First-principles data

A Ga atom (with a share of the trapped electrons; neighbours O at 1.87, 1.98 and 2.02 Å; nearest metal Ga at 2.55 Å; 1.49 Å from the defect) at an O vacancy (charge 0; the missing O was bonded to 3 Ga; nearest metals Ga at 1.5 Å, Ga at 1.7 Å, Ga at 2.9 Å, Ga at 3.0 Å and Zn at 3.5 Å) in amorphous gallium zinc oxide with an atomic Ga:Zn ratio of 5:1 was studied in HSE06 on r²SCAN geometries (remark: such values missed their lab check; a learned potential made the glass), where its quadrupole coupling C_Q of ⁷¹Ga equals -25.4 MHz and its field-gradient asymmetry η equals 0.64.

Within DFT (r2SCAN), fluorine segregated at the Ir(111)∥N-terminated wz-AlN(000-1) coincidence interface (one solute atom per 0.77 nm², matched at 4:3 surface cells, rotated by 30°, AlN strained by 1% and 1%) (remark: not checked against measurements; an idealized interface, with no sites tried inside the AlN; a lower, rearranged form isn't counted; a lower, rearranged form on a fracture surface isn't counted; the fracture surfaces are metastable) is found to have a free-surface segregation energy from a substitutional site in bulk Ir (negative if bound) (solute on the Ir fracture surface) of -5.02 eV.

Within rev-vdW-DF2//r²SCAN+rVV10, the ligand transfer F* + AlCl(CH3)2 → Cl* + AlF(CH3)2, which hands Cl to a top Ga atom (originally bonded to 3 F and 2 O) on fluorinated β-Ga2O3(010), with 11.6 F per nm² (1.37 nm² cell) (remark: not checked against measurements; the ligand ends on another atom; the surface is metastable, as it has a lower form) is found to have a reaction energy (from the most strongly bound state found to the separated products) of 2.17 eV.

A substitutional iridium impurity at the zinc site in ordered Mg0.125Zn0.875Se in F-43m (an ordered alloy, on the 4b site with 4 Se neighbours at a mean 2.47 Å) was studied in DD-RSH-CAM, where its distance from the Ir atom to its nearest neighbour, Se (charge -1) equals 2.45 Å and its displacement of the Ir atom from the lattice site (charge -1) equals 0.27 Å.

CO2* → CO* + O* on Ru(10-15) precovered with 8.9 × 10¹⁴ CO cm⁻² (1.35 nm² cell) was studied in rev-vdW-DF2 (remark: not checked against measurements; the layer rearranges into a higher form than its reference, and a lower one may exist; the search may have missed a lower arrangement of the layer), where its reaction energy (each species adsorbed separately) equals -0.44 eV.

Within r²SCAN+rVV10, a loss peak (mostly the Ge-H stretch of GeH bonded to three Ge) in the infrared difference spectrum (after less before, reacting groups only, field normal to the surface, 20 cm-1 line width) of the step Ge-H* + Hf(NMe2)4 → Ge-Hf(NMe2)3* + HNMe2 on Ge(111), with one H on each top Ge atom (1.2 nm² cell) (remark: the product may have lower forms) is found to have a harmonic wavenumber of 2047 cm-1.

One H2 molecule in LaAlO3 in the amorphous state (at one cell's bottleneck, in a ring of 1 Al, 3 La and 4 O atoms, centred 1.83 Å from the nearest atom of the undisturbed glass, closest contact H to O 1.89 Å) was studied in r²SCAN on r²SCAN+rVV10 geometries (remark: not checked against measurements; a learned potential made the glass; for the intact gas, which may also react with the glass; a lower path may be missing; a structure isn't fully relaxed), where its barrier to diffusion (highest point of the easiest path through the glass, relative to the lowest site) equals 1.36 eV.

Within r²SCAN+rVV10, the reaction O-H* + Co(acac)3 → O-Co(acac)2* + Hacac (first ligand exchange) on hydroxylated α-cristobalite SiO2(101) with 4.9 single silanols per nm² (1.63 nm² cell) is found to have a zero-point correction to the adsorption energy before reaction of -0.01 eV and a zero-point correction to the reaction energy (from the separated reactants to the separated products) of -0.03 eV.

Within DFT (r2SCAN), V_OH defect (one H inside an O vacancy) in a-In-Hf-Zn-O with In:Hf:Zn = 3:1:2 (Fermi level at the conduction band minimum, against ½O2 and ½H2) (remark: a learned potential made the glass; not checked against measurements; some of its traps are shallow in r2SCAN, and may ionise in a larger cell; at some sites another trap is over 1 eV lower) is found to have a standard deviation over sites of the formation energy (charge -1) of 0.71 eV.

Within LAK on r²SCAN geometries, an H atom (of a hydroxyl; nearest O at 0.992 and 1.79 Å; its O has Zn at 2.02 Å (which has 4 O), In at 2.18 Å (6 O), In at 2.37 Å (6 O)) at interstitial H (charge +1; as a hydroxyl; nearest metals Zn at 2.4 Å, In at 2.6 Å, In at 2.7 Å, In at 3.0 Å and In at 3.1 Å) in amorphous indium zinc oxide with an atomic In:Zn ratio of 5:1 (remark: such values missed their lab check, which had only other elements; a learned potential made the glass) is found to have a quadrupole coupling C_Q of ²H of 0.212 MHz and a field-gradient asymmetry η of 0.07.

heavily phosphorus-doped GaN (P63mc, 2.78% of the nitrogen replaced, 1.2×10²¹ dopant atoms/cm³) (periodic array of neutral dopants, at the undoped r2SCAN lattice, no spin-orbit coupling) was studied in TASK on r²SCAN geometries (remark: not checked against measurements), where its shift on doping of the lowest level into which the valence band edge splits equals -0.243 eV, its spectral weight of the lowest level into which the valence band edge splits equals 43 %, its shift on doping of the second-lowest level into which the valence band edge splits equals 0.332 eV and its spectral weight of the second-lowest level into which the valence band edge splits equals 53 %.

The ligand transfer F* + MoO2Cl2 → Cl* + MoO2FCl, which hands Cl to a top Zn atom (originally bonded to 4 F and 1 O) on fluorinated wurtzite ZnO(10-10), with 11.9 F per nm² (1.34 nm² cell) was studied in RPBE//r²SCAN+rVV10 (remark: not checked against measurements; other bonds change too; the surface is metastable, as it has a lower form), where its reaction energy (from the most strongly bound state found to the separated products) equals -0.51 eV.

Within r²SCAN on HSE06 geometries, La on Zr's site in ZrSiO4 in I41/amd (charge +1, spin 1, about C1 symmetry, nucleus: O with 1 Si at 1.60 Å, 1 Zr at 2.14 Å and 1 La at 2.44 Å, 2.43 Å from the atom with the most spin) (remark: the defect's images may have set the spin's place) is found to have a quadrupole coupling eQVzz/h of ¹⁷O of 3.39 MHz and a net spin on the atom (in its Voronoi cell) of 0.101 electrons.

Within optB88-vdW//rev-vdW-DF2, the elementary step SiH3Cl* → SiH2Cl* + H* on the Si termination of tetragonal MoSi2(112) at 16.9 nm⁻² F precoverage (1.24 nm² cell) (remark: the same calculation in rev-vdW-DF2 missed its lab check on clean surfaces' barriers; the layer has a lower arrangement that the search missed; the surface itself rearranges; the layer rearranges into a higher form than its reference, and a lower one may exist; may include a further rebuilding of the surface) is found to have an energy of the transition state relative to the gas-phase reactant of 1.41 eV.

a P-site vacancy close to the Al2O3/InP(001) interface (In-terminated substrate) (2.0 Å into the InP from interface 1, the upper cation-terminated (001) face of InP against Al2O3, at a site bonded to 4 In) was studied in hybrid DFT (HSE06) (remark: one site in one model; one charge is only metastable; includes a wider rearrangement of the stack; this method missed its lab check), where its transition level above valence band of amorphous Al2O3 (+2/+1) equals 1.13 eV and its transition level below conduction band of amorphous Al2O3 (+2/+1) equals 4.31 eV.

Hf diffusion along the coincidence interface of Rh(111) with Al-terminated α-Al2O3(0001) (matched at 3:1 surface cells, rotated by 30°, Al2O3 strained by -2.2% and -2.2%) was studied in DFT (r2SCAN) (remark: this method missed its lab check; an idealized interface; the cell's two interfaces act on each other across the thin layer), where its migration barrier of the pair of substitutional Hf and a vacancy on Rh sites (along [-101]) equals 1.87 eV and its migration barrier of the pair of substitutional Hf and a vacancy on Rh sites (along [1-21]) equals 1.87 eV.

A C atom (in CO; bonded to O, and to 3 Mo of the surface) of the adsorbed product of the step CCTBA → CO* + C11H10Co2O5* (CCTBA dissociates at its Co-C bond) on bare Mo(110) (coverage 0.89 per nm²) was studied in PBEsol ΔSCF on r²SCAN+rVV10 geometries (remark: not checked against measurements; the product may have lower forms), where its core-level C 1s binding-energy shift (relative to C bonded to O and Co in gaseous CCTBA, a mean over 6 such atoms, after adding the adsorbate-free surface's work function) equals -3.74 eV.

rutile GeO2:F (P42/mnm) with F_O on 3.12% of O sites, 2.2×10²¹ cm⁻³ (periodic array of neutral dopants, at the undoped r2SCAN lattice, site symmetry mm2) was studied in DFT (r2SCAN) (remark: not checked against measurements), where its mean nearest-neighbor distance of F equals 2.031 Å, its shortest nearest-neighbor distance of F equals 2.022 Å, its longest nearest-neighbor distance of F equals 2.049 Å, its displacement of F from the lattice site equals 0.01 Å and its mean nearest-neighbor distance of the replaced atom in the undoped host equals 1.888 Å.

Within DFT (r2SCAN), the 12 Zn atoms in amorphous In-Ga-Zn oxide (In:Ga:Zn = 1:4:1) (defect-free, quenched sample 5) (remark: not checked against measurements; a learned potential made the glass) is found to have a standard deviation over atoms of the initial-state Zn 1s shift of 0.32 eV, a lowest initial-state Zn 1s binding-energy shift (relative to their mean) of -0.64 eV and a highest initial-state Zn 1s binding-energy shift (relative to their mean) of 0.33 eV.

Within HSE06 ΔSCF on r²SCAN geometries, a metal with a share of the trapped electrons at an O vacancy holding one H (charge -1; with two electrons trapped on metals) in amorphous mixed oxide of indium, gallium and zinc in the atomic proportions 5:1:3 (remark: not checked against measurements; a learned potential made the glass; without the cell's charged background, about 0.2 eV higher per unit of positive charge; most sites may ionize in a larger cell; most sites are probably less stable than at charge +1) is found to have a core-level Ga 2p binding-energy shift (relative to its element's mean in the defect-free film, mean over 4 sites where that is Ga) of -0.41 eV, a core-level Ga 2p binding-energy shift (relative to its element's mean in the defect-free film, lowest of 4 sites where that is Ga) of -0.78 eV, a core-level Ga 2p binding-energy shift (relative to its element's mean in the defect-free film, highest of 4 sites where that is Ga) of -0.14 eV, a core-level In 3d binding-energy shift (relative to its element's mean in the defect-free film, mean over 30 sites where that is In) of -0.39 eV, a core-level In 3d binding-energy shift (relative to its element's mean in the defect-free film, lowest of 30 sites where that is In) of -0.72 eV and a core-level In 3d binding-energy shift (relative to its element's mean in the defect-free film, highest of 30 sites where that is In) of 0.01 eV.

Within PBEsol ΔSCF on r²SCAN+rVV10 geometries, a C atom (bonded to O and 2 C, and to Ta of the surface; one of 2 alike) of intact adsorbed hexafluoroacetylacetone (enol) on adsorbate-free Ta (110) facet (coverage 0.81 per nm²) (remark: not checked against measurements) is found to have a core-level C 1s binding-energy shift (relative to C bonded to O and 2 C in gaseous Hhfac, a mean over 2 such atoms, after adding the adsorbate-free surface's work function) of -3.45 eV.

Within hybrid DFT (HSE06), an O vacancy with added NH near the interface of amorphous SiO2 on amorphous InGaZnO4 (3.3 Å into the amorphous InGaZnO4 from interface 1) (remark: one site in one model; includes a wider rearrangement of the stack; a lower structure may be missing; the passivant doesn't stay bonded at the defect; an unsure charge correction; its depth differs with its charge; not checked against measurements) is found to have a binding energy (positive if bound) relative to a free NH radical (Fermi level at the VBM of amorphous InGaZnO4) of 7.73 eV and a binding energy (positive if bound) relative to a free NH radical (Fermi level at mid-gap of amorphous InGaZnO4) of 2.48 eV.

Mn at the coincidence interface of Mo(110) with N-terminated wurtzite AlN(000-1) (one solute atom per 0.84 nm², matched at 6:5 surface cells, rotated by 19.5°, AlN strained by 1.4% and -0.6%) was studied in DFT-PBEsol (remark: the same calculation in r2SCAN missed its lab check; an idealized interface, with no sites tried inside the AlN; includes a transfer of charge that parted faces wouldn't have), where its Rice-Wang change in the work of separation per solute atom (negative if embrittling) (solute on the AlN fracture surface) equals -2.35 eV.

Within hybrid DFT (HSE06), P on In's site near the interface of pseudomorphic In0.5Ga0.5As on InP(001) (6.8 Å into the InP from interface 1, at a site bonded to 4 P) (remark: one site in one model) is found to have a net spin moment (charge state +1) of 1 μB, a length of the P atom's shortest bond, to P (charge state +1) of 2.270 Å, an intrinsic atomic orbital (IAO) charge of the P atom (charge state +1) of 0.29 e and a largest Hirshfeld spin of one atom, on P (charge state +1) of 0.32 μB.

Within RPBE on rescaled PBEsol geometries, a kink in the B step (close-packed, with a triangular microfacet) on the (111) surface of Co in Fm-3m (unreconstructed, from the vicinal (13 15 7) surface with kinks 8.6 Å apart and terraces 7.1 Å wide) (remark: the same calculation in r2SCAN+rVV10 missed its lab check) is found to have a kink formation energy of 206 meV, a mean distance between thermal kinks (estimated at 25 °C for independent kinks) of 380 nm, a mean distance between thermal kinks (estimated at 200 °C for independent kinks) of 20 nm and a mean distance between thermal kinks (estimated at 400 °C for independent kinks) of 4.5 nm.

A Ga atom (bonded to 5 O; 3.94 Å from the defect) at an O vacancy (charge +2; the missing O was bonded to 1 In and 2 Ga; nearest metals In at 2.2 Å, Ga at 2.4 Å, Ga at 2.8 Å, Ga at 2.9 Å and Zn at 3.0 Å) in amorphous mixed oxide of indium, gallium and zinc in the atomic proportions 1:3:2 was studied in DFT (r2SCAN) (remark: such values missed their lab check; a learned potential made the glass), where its quadrupole coupling C_Q of ⁷¹Ga equals -16.7 MHz and its field-gradient asymmetry η equals 0.76.

Si2H6 adsorbed on Co/Si-terminated CoSi(100) precovered with 4.3 PF3 per nm² (1.17 nm² cell) was studied in rev-vdW-DF2, where its net Bader charge on the adsorbate equals 0.11 e, its work function change on adsorption equals -0.15 eV and its highest harmonic wavenumber of the adsorbate equals 2188 cm-1.

Within LAK on r²SCAN geometries, a Ga atom (bonded to 4 O; 2.77 Å from the defect) at an O vacancy holding one H (charge +1; as H on metal; the missing O was bonded to 1 In and 2 Ga; nearest metals Ga at 1.9 Å, In at 2.2 Å, Ga at 2.4 Å, Ga at 2.9 Å and Ga at 3.5 Å) in amorphous indium gallium oxide with an atomic In:Ga ratio of 1:1 (remark: such values missed their lab check; a learned potential made the glass) is found to have a quadrupole coupling C_Q of ⁷¹Ga of -6.7 MHz.

Within DFT (r2SCAN), Ge-doped polar orthorhombic Hf0.75Zr0.25O2 (Pca2₁) with Ge on 6.25% of cation sites (stress-free, one quasi-random Hf23Zr7Ge2O64 cell) is found to have a mean static permittivity (at fixed strain) of 24.5, a static permittivity along the long axis a (at fixed strain) of 19.4, a static permittivity along b (at fixed strain) of 27.5 and a static permittivity along the polar axis c (at fixed strain) of 26.5.

One H2O molecule in amorphous La2Hf2O7 (at one cell's lowest site, centred 2.28 Å from the nearest atom of the undisturbed glass, closest contact H to O 1.76 Å, at rest) was studied in r²SCAN+rVV10 (remark: a learned potential made the glass; bonds of the glass change; for the intact gas, which may also react with the glass; the energy may include a settling of the glass; a lower site may be missing), where its harmonic wavenumber of the guest with the glass held still (7th highest mode) equals 300 cm-1, its harmonic wavenumber of the guest with the glass held still (8th highest mode) equals 270 cm-1 and its harmonic wavenumber of the guest with the glass held still (9th highest mode) equals 240 cm-1.

gaseous triazole (name: 1,2,4-triazole) was studied in binary-encounter-Bethe (BEB) theory on G0W0 levels//ωB97X-D3(BJ) (remark: not checked against measurements), where its total electron-impact ionization cross section at 100 eV equals 9.82 Å², its total electron-impact ionization cross section at 200 eV equals 8.06 Å², its total electron-impact ionization cross section at 500 eV equals 4.85 Å² and its total electron-impact ionization cross section at 1000 eV equals 2.97 Å².

Within r²SCAN+rVV10 with HSE06 band edges, an interstitial palladium atom in ordered AlSb0.75As0.25 in P-43m (an ordered alloy) (remark: a lower state may be missing; unreliable, as a larger cell changes the relaxation energy greatly) is found to have a relaxation energy (electron capture at charge +1) of 0.24 eV.